Calculated properties

We ran RPBE//rev-vdW-DF2 on the reaction Zr(N(CH3)2)4(g) + 7 AlH3(N(CH3)3)(g) → ZrAl3(s) + 4 AlH2(N(CH3)2)(g) + 7 N(CH3)3(g) + 13/2 H2(g) (remark: this method missed its lab check, putting depositions too far uphill) and found that its ΔE_elec of reaction is 0.08 eV, its reaction free energy at 200 °C with each gas at 1 bar is -6.06 eV, its reaction free energy at 300 °C with each gas at 1 bar is -7.22 eV and its reaction free energy at 400 °C with each gas at 1 bar is -8.40 eV.
We ran RPBE//rev-vdW-DF2 on the reaction 2 MoF5(g) + 10/3 (CH3)2NNH2(g) → Mo2N(s) + 10/3 CH3NCH2(g) + 7/6 N2(g) + 10 HF(g) (remark: this method missed its lab check, putting depositions too far uphill) and found that its ΔE_elec of reaction is 1.60 eV, its reaction free energy at 200 °C with each gas at 1 bar is -5.08 eV, its reaction free energy at 300 °C with each gas at 1 bar is -6.32 eV and its reaction free energy at 400 °C with each gas at 1 bar is -7.58 eV.
We ran r2SCAN+rVV10//rev-vdW-DF2 on the reaction TaI5(g) → TaI5(s) (remark: this method missed its lab check, putting depositions too far uphill) and found that its ΔE_elec of reaction is -1.37 eV, its reaction free energy at 200 °C with each gas at 1 bar is -0.42 eV, its reaction free energy at 300 °C with each gas at 1 bar is -0.23 eV and its reaction free energy at 400 °C with each gas at 1 bar is -0.05 eV.
When the reaction Cu(hfac)2(g) + [AlI3]2(g) + 21/2 H2(g) → CuAl(s) + Al(hfac)I2(g) + CH3CCH(g) + C2H4(g) + 2 H2O(g) + 6 HF(g) + 4 HI(g) (hfac: hexafluoroacetylacetonate) is calculated with r2SCAN+rVV10//rev-vdW-DF2 (remark: this method missed its lab check, putting depositions too far uphill), the ΔE_elec of reaction is -0.98 eV, the reaction free energy at 200 °C with each gas at 1 bar is -2.92 eV, the reaction free energy at 300 °C with each gas at 1 bar is -3.53 eV and the reaction free energy at 400 °C with each gas at 1 bar is -4.10 eV.
When the reaction 3/2 Pt(s) + O2(g) → 1/2 Pt3O4(s) is calculated with r2SCAN+rVV10//rev-vdW-DF2 (remark: not checked against measurements), the ΔE_elec of reaction is -2.03 eV, the reaction free energy at 200 °C with each gas at 1 bar is -1.09 eV, the reaction free energy at 300 °C with each gas at 1 bar is -0.90 eV and the reaction free energy at 400 °C with each gas at 1 bar is -0.72 eV.
We ran RPBE//rev-vdW-DF2 on the reaction MoBr4(g) + NH3(g) → MoN(s) + 2 Br2(g) + 3/2 H2(g) (remark: this method missed its lab check, putting depositions too far uphill) and found that its ΔE_elec of reaction is 3.30 eV, its reaction free energy at 200 °C with each gas at 1 bar is 2.40 eV, its reaction free energy at 300 °C with each gas at 1 bar is 2.28 eV and its reaction free energy at 400 °C with each gas at 1 bar is 2.16 eV.
When the reaction Ir(hfac)(CO)2(g) + 5/3 O3(g) → Ir(s) + 5/2 CF2O(g) + 2 CO2(g) + 5/2 CO(g) + HF(g) (hfac: hexafluoroacetylacetonate) is calculated with r2SCAN+rVV10//rev-vdW-DF2 (remark: this method missed its lab check, putting depositions too far uphill), the ΔE_elec of reaction is -11.12 eV, the reaction free energy at 200 °C with each gas at 1 bar is -15.28 eV, the reaction free energy at 300 °C with each gas at 1 bar is -16.10 eV and the reaction free energy at 400 °C with each gas at 1 bar is -16.91 eV.
When the reaction TiBr4(g) + 4 SiH3CH3(g) → TiSi2(s) + 2 SiBr2(g) + 4 H2(g) + 4 CH4(g) is calculated with RPBE//rev-vdW-DF2 (remark: this method missed its lab check, putting depositions too far uphill), the ΔE_elec of reaction is 1.63 eV, the reaction free energy at 200 °C with each gas at 1 bar is -1.07 eV, the reaction free energy at 300 °C with each gas at 1 bar is -1.62 eV and the reaction free energy at 400 °C with each gas at 1 bar is -2.17 eV.
We ran r2SCAN+rVV10//rev-vdW-DF2 on the reaction 7 Al(CH3CH(CH2)CH3)3(g) + 2 Ni(CH2CHCH2)2(g) → Ni2Al3(s) + 4 Al(CH3CH(CH2)CH3)2(CH2CHCH2)(g) + 13 CH3C(CH2)CH3(g) + 13/2 H2(g) (remark: this method missed its lab check, putting depositions too far uphill) and found that its ΔE_elec of reaction is 5.23 eV, its reaction free energy at 200 °C with each gas at 1 bar is -6.71 eV, its reaction free energy at 300 °C with each gas at 1 bar is -8.84 eV and its reaction free energy at 400 °C with each gas at 1 bar is -10.97 eV.
When the reaction MoCl5(g) + 13/6 SiH3CH3(g) → MoSi2(s) + 1/6 SiCl3CH3(g) + 2 CH4(g) + 9/2 HCl(g) is calculated with rev-vdW-DF2 (remark: this method missed its lab check, putting depositions too far uphill), the ΔE_elec of reaction is -2.07 eV, the reaction free energy at 200 °C with each gas at 1 bar is -3.84 eV, the reaction free energy at 300 °C with each gas at 1 bar is -4.21 eV and the reaction free energy at 400 °C with each gas at 1 bar is -4.58 eV.
When the reaction 5/3 AlH3(N(CH3)3)(g) + WCl5(g) → W(s) + 5/3 AlCl3(g) + 5/3 N(CH3)3(g) + 5/2 H2(g) is calculated with RPBE//rev-vdW-DF2 (remark: this method missed its lab check, putting depositions too far uphill), the ΔE_elec of reaction is -4.63 eV, the reaction free energy at 200 °C with each gas at 1 bar is -6.60 eV, the reaction free energy at 300 °C with each gas at 1 bar is -6.97 eV and the reaction free energy at 400 °C with each gas at 1 bar is -7.36 eV.
We ran rev-vdW-DF2 on the reaction 1/3 [CuI]3(g) + 1/2 H2(g) → Cu(s) + HI(g) (remark: this method missed its lab check, putting depositions too far uphill) and found that its ΔE_elec of reaction is 0.10 eV, its reaction free energy at 200 °C with each gas at 1 bar is 0.02 eV, its reaction free energy at 300 °C with each gas at 1 bar is 0.01 eV and its reaction free energy at 400 °C with each gas at 1 bar is 0.00 eV.
When the reaction RhF6(g) + 2 Al(CH3)2Cl(g) + 3 H2(g) → RhAl(s) + Al(CH3)Cl2(g) + 3 CH3(g) + 6 HF(g) is calculated with RPBE//rev-vdW-DF2 (remark: this method missed its lab check, putting depositions too far uphill), the ΔE_elec of reaction is -4.29 eV, the reaction free energy at 200 °C with each gas at 1 bar is -6.91 eV, the reaction free energy at 300 °C with each gas at 1 bar is -7.47 eV and the reaction free energy at 400 °C with each gas at 1 bar is -8.03 eV.
When the reaction 5 Mo(CO)₆(g) + 3 SiHCl₃(g) + 3 H₂(g) -> Mo₅Si₃(s) + 30 CO(g) + 9 HCl(g), per formula unit of Mo₅Si₃ is calculated with RPBE//rev-vdW-DF2 (remark: this method missed its lab check, putting depositions too far uphill), the ΔE_elec of reaction is 26.07 eV, the reaction free energy at 200 °C with each gas at 1 bar is 5.31 eV, the reaction free energy at 300 °C with each gas at 1 bar is 1.33 eV and the reaction free energy at 400 °C with each gas at 1 bar is -2.58 eV.
We ran optB88-vdW//rev-vdW-DF2 on the reaction Rh(MeCp)(chd)(g) + 53/2 N2O(g) → Rh(s) + 12 CO2(g) + 5 H2(g) + 53/2 N2(g) + 5/2 H2O(g) (chd: 1,3-cyclohexadiene) (remark: this method missed its lab check, putting depositions too far uphill) and found that its ΔE_elec of reaction is -63.44 eV, its reaction free energy at 200 °C with each gas at 1 bar is -78.19 eV, its reaction free energy at 300 °C with each gas at 1 bar is -80.84 eV and its reaction free energy at 400 °C with each gas at 1 bar is -83.55 eV.
When the reaction MoCp2Cl2(g) + 2 AlH3(N(CH3)3)(g) → Mo(s) + 2 AlCl(g) + 2 N(CH3)3(g) + 5/2 CH2CHCCH(g) + 3 H2(g) is calculated with RPBE//rev-vdW-DF2 (remark: this method missed its lab check, putting depositions too far uphill), the ΔE_elec of reaction is 5.51 eV, the reaction free energy at 200 °C with each gas at 1 bar is 0.04 eV, the reaction free energy at 300 °C with each gas at 1 bar is -1.00 eV and the reaction free energy at 400 °C with each gas at 1 bar is -2.04 eV.
When the reaction 1/14 Mo5Si3(s) + SiH2I2(g) → 5/14 MoSi2(s) + 1/2 SiI4(g) + H2(g) is calculated with optB88-vdW//rev-vdW-DF2 (remark: not checked against measurements), the ΔE_elec of reaction is -0.28 eV, the reaction free energy at 200 °C with each gas at 1 bar is -0.44 eV, the reaction free energy at 300 °C with each gas at 1 bar is -0.47 eV and the reaction free energy at 400 °C with each gas at 1 bar is -0.50 eV.
We ran optB88-vdW//rev-vdW-DF2 on the reaction Al(CH3CH(CH2)CH3)3(g) + Ru(CO)5(g) → RuAl(s) + 3 CH3C(CH2)CH3(g) + 5 CO(g) + 3/2 H2(g) (remark: this method missed its lab check, putting depositions too far uphill) and found that its ΔE_elec of reaction is 4.26 eV, its reaction free energy at 200 °C with each gas at 1 bar is -1.53 eV, its reaction free energy at 300 °C with each gas at 1 bar is -2.59 eV and its reaction free energy at 400 °C with each gas at 1 bar is -3.64 eV.
When the reaction 3 HfI4(g) + 4 (CH3)2NNH2(g) → Hf3N4(s) + 4 CH3NCH2(g) + 12 HI(g) is calculated with rev-vdW-DF2 (remark: this method missed its lab check, putting depositions too far uphill), the ΔE_elec of reaction is 5.12 eV, the reaction free energy at 200 °C with each gas at 1 bar is -2.48 eV, the reaction free energy at 300 °C with each gas at 1 bar is -3.66 eV and the reaction free energy at 400 °C with each gas at 1 bar is -4.85 eV.
When the reaction Pt(CH3)2(CO)2(g) + H2(g) → Pt(s) + 2 CO(g) + 2 CH4(g) is calculated with optB88-vdW//rev-vdW-DF2 (remark: this method missed its lab check, putting depositions too far uphill), the ΔE_elec of reaction is -0.80 eV, the reaction free energy at 200 °C with each gas at 1 bar is -1.95 eV, the reaction free energy at 300 °C with each gas at 1 bar is -2.19 eV and the reaction free energy at 400 °C with each gas at 1 bar is -2.43 eV.
We ran optB88-vdW//rev-vdW-DF2 on the reaction Ru(CH2CHCHCH2)(CO)3(g) + 0.6136 chd(g) → Ru(s) + 21/22 C6H6(g) + 19/22 CH2CHCHCH2(g) + 3/2 CO2(g) (chd: 1,3-cyclohexadiene) (remark: this method missed its lab check, putting depositions too far uphill) and found that its ΔE_elec of reaction is -1.05 eV, its reaction free energy at 200 °C with each gas at 1 bar is -2.03 eV, its reaction free energy at 300 °C with each gas at 1 bar is -2.22 eV and its reaction free energy at 400 °C with each gas at 1 bar is -2.42 eV.
When the reaction Ni(tmeda)Cl2(g) + 2 Zn(C2H5)2(g) → Ni(s) + 2 Zn(C2H5)Cl(g) + 3/2 C2H4(g) + 1/2 C2H6(g) + 2 C2H2(g) + 2 HCN(g) + 11/2 H2(g) (tmeda: tetramethylethylenediamine) is calculated with r2SCAN+rVV10//rev-vdW-DF2 (remark: this method missed its lab check, putting depositions too far uphill), the ΔE_elec of reaction is 10.87 eV, the reaction free energy at 200 °C with each gas at 1 bar is 1.83 eV, the reaction free energy at 300 °C with each gas at 1 bar is 0.29 eV and the reaction free energy at 400 °C with each gas at 1 bar is -1.25 eV.
When the reaction Ni(tmeda)Cl2(g) + 10/3 SiH2I2(g) → NiSi(s) + tmeda(g) + 5/3 SiI4(g) + 2/3 SiHCl3(g) + 3 H2(g) (tmeda: tetramethylethylenediamine) is calculated with RPBE//rev-vdW-DF2 (remark: this method missed its lab check, putting depositions too far uphill), the ΔE_elec of reaction is -1.83 eV, the reaction free energy at 200 °C with each gas at 1 bar is -2.96 eV, the reaction free energy at 300 °C with each gas at 1 bar is -3.16 eV and the reaction free energy at 400 °C with each gas at 1 bar is -3.36 eV.
We ran RPBE//rev-vdW-DF2 on the reaction Co(iPr-amd)2(g) + 4 SiH3Cl(g) → CoSi2(s) + 2 HiPr-amd(g) + 2 SiCl2(g) + 5 H2(g) (HiPr-amd: N,N'-diisopropylacetamidine, iPr-amd: N,N'-diisopropylacetamidinate) (remark: this method missed its lab check, putting depositions too far uphill) and found that its ΔE_elec of reaction is -0.63 eV, its reaction free energy at 200 °C with each gas at 1 bar is -3.19 eV, its reaction free energy at 300 °C with each gas at 1 bar is -3.70 eV and its reaction free energy at 400 °C with each gas at 1 bar is -4.21 eV.